{"formula": "orthorhombic Cd4BeSe3Te2", "sg": "Imm2", "xc": "r2SCAN+D4", "mean electron mass [electron masses]": 0.12}